BEEF-vdW predicts that triclinic Mg₆InBi₅ (P1̄) (remark: doubtful: it includes the strain energy of another functional's geometry) has an enthalpy of formation of -0.05 eV/atom.
r²SCAN+D3(BJ) gives monoclinic Hf₃Ti₂S₅Se₅ (Cm) an enthalpy of formation of -1.59 eV/atom.
rSCAN gives tetragonal La₂Au₄CuGa₃ (P4̄m2) (remark: doubtful: it includes the strain energy of another functional's geometry) an enthalpy of formation of -0.67 eV/atom.
OFR2 predicts that rhombohedral SrNiAl₂ (R3̄m) (remark: doubtful: it includes the strain energy of another functional's geometry) has an enthalpy of formation of -0.37 eV/atom.